DFT results

gaseous Mo(CH3N(CH3)NH)I3 by PW6B95-D3(BJ)//ωB97X-D3(BJ) (remark: the singlet is spin-contaminated, so the true gap may be twice this) => S–T gap (E_singlet − E_triplet) 28.8 kJ/mol
gaseous Mo(NH2NH)CpCl2 by PBE0-D3(BJ)//ωB97X-D3(BJ) => S–T gap (E_singlet − E_triplet) 24.5 kJ/mol
gaseous Pt(CH3O)F5 by r²SCAN-D4//ωB97X-D3(BJ) (remark: the singlet is spin-contaminated, so the true gap may be twice this; a species has a lower, rearranged form; strong spin-orbit coupling is left out) => S–T gap (E_singlet − E_triplet) 8.6 kJ/mol
gaseous Pt(CH3O)2F4 by ωB97M-V//ωB97X-D3(BJ) (remark: the singlet is spin-contaminated, so the true gap may be twice this; strong spin-orbit coupling is left out) => S–T gap (E_singlet − E_triplet) 0.5 kJ/mol
gaseous Mo(SiH2Br)Br3 by r²SCAN-D4//ωB97X-D3(BJ) (remark: the singlet is spin-contaminated, so the true gap may be twice this) => S–T gap (E_singlet − E_triplet) 37.2 kJ/mol
gaseous RhHCl3F by PW6B95-D3(BJ)//ωB97X-D3(BJ) (remark: the singlet is spin-contaminated, so the true gap may be twice this; a species has a lower, rearranged form) => S–T gap (E_singlet − E_triplet) 6.1 kJ/mol
gaseous Mo(OOH)Cl3 by ωB97M-V//ωB97X-D3(BJ) (remark: the singlet is spin-contaminated, so the true gap may be twice this) => S–T gap (E_singlet − E_triplet) 33.6 kJ/mol